Simulation summary

process e⁻ + InCl<sub>3</sub>(AsH<sub>3</sub>) → InCl<sub>3</sub>⁻ + AsH<sub>3</sub> (DEA, gas phase) / ωB97M-V//ωB97X-D3(BJ) (remark: not checked against measurements) / thermochemical threshold at 0 K -1.86 eV
gas-phase electron–BHI collision process yielding the BI⁺ fragment ion, a neutral H atom and 2 free electrons / B2GP-PLYP-D3(BJ)//ωB97X-D3(BJ) (remark: not checked against measurements) / thermochemical threshold at 0 K 12.02 eV
gas-phase dissociative ionization e⁻ + SnMe(NMe2)3 → SnMe(NMe2)2⁺ + NMe2 + 2 e⁻ / ωB97M-V//ωB97X-D3(BJ) (remark: not checked against measurements) / thermochemical threshold at 0 K 8.61 eV
electron-impact ion-pair formation from gas-phase CF<sub>3</sub>OCH<sub>3</sub> giving CH<sub>3</sub>OCF<sub>2</sub>⁺ and F⁻, parent molecule: methyl trifluoromethyl ether / PBE0-D3(BJ)//ωB97X-D3(BJ) (remark: not checked against measurements) / thermochemical threshold at 0 K 9.34 eV
the gas-phase dissociative ionization e⁻ + InMe2(NEt2) → InMe(NEt2)⁺ + CH3 + 2 e⁻ / B2GP-PLYP-D3(BJ)//ωB97X-D3(BJ) (remark: not checked against measurements) / thermochemical threshold at 0 K 8.29 eV
gas-phase dissociative ionization e⁻ + MgMe(OH) → Mg(OH)⁺ + CH3 + 2 e⁻ / ωB97M-V//ωB97X-D3(BJ) (remark: not checked against measurements) / thermochemical threshold at 0 K 10.17 eV
gas-phase dissociative ionization e⁻ + TaCl4(OMe) → TaCl3(OMe) + Cl⁺ + 2 e⁻ / r²SCAN-D4//ωB97X-D3(BJ) (remark: not checked against measurements) / thermochemical threshold at 0 K 17.06 eV
gas-phase dissociative ionization e⁻ + SiH2(NMe3) → SiH(NMe3) + H⁺ + 2 e⁻ / B2GP-PLYP-D3(BJ)//ωB97X-D3(BJ) (remark: not checked against measurements) / thermochemical threshold at 0 K 16.82 eV
gas-phase dissociative attachment (e + As(SH) → SH + As⁻) / PBE0-D3(BJ)//ωB97X-D3(BJ) (remark: not checked against measurements) / thermochemical threshold at 0 K 1.80 eV
reaction Hf(SH)(g) + e⁻ → Hf⁺(g) + SH(g) + 2e⁻ / B2GP-PLYP-D3(BJ)//ωB97X-D3(BJ) (remark: not checked against measurements; spin-contaminated; an atom's spin-orbit lowering may be too small; the neutral has a lower form) / thermochemical threshold at 0 K 10.29 eV
gas-phase dissociative electron attachment e⁻ + InMe2(CH2Ph) → InMe(CH2Ph) + CH3⁻ / PBE0-D3(BJ)//ωB97X-D3(BJ) (remark: not checked against measurements) / thermochemical threshold at 0 K 2.60 eV
gas-phase dissociative ionization e⁻ + As2 → As⁺ + As + 2 e⁻, parent molecule: diarsenic / ωB97M-V//ωB97X-D3(BJ) (remark: an atom's spin-orbit lowering may be too small) / thermochemical threshold at 0 K 13.24 eV
H⁻ production by DEA to gas-phase SiH<sub>3</sub>F with SiH<sub>2</sub>F as the neutral fragment / PBE0-D3(BJ)//ωB97X-D3(BJ) (remark: not checked against measurements) / thermochemical threshold at 0 K 3.20 eV
In(AsH<sub>3</sub>) + Cl⁺ + 2e⁻ channel in the electron ionization of gas-phase InCl(AsH<sub>3</sub>) / CCSD(T)//ωB97X-D3(BJ) (remark: not checked against measurements) / thermochemical threshold at 0 K 17.40 eV
gas-phase dissociative ionization e⁻ + AlCl(NEt2) → AlCl + NEt2⁺ (rearranged) + 2 e⁻ / r²SCAN-D4//ωB97X-D3(BJ) (remark: not checked against measurements) / thermochemical threshold at 0 K 7.24 eV
gas-phase dissociative ionization e⁻ + PhCOOH → Ph + HOCO⁺ + 2 e⁻, parent molecule: benzoic acid / PBE0-D3(BJ)//ωB97X-D3(BJ) / thermochemical threshold at 0 K 12.63 eV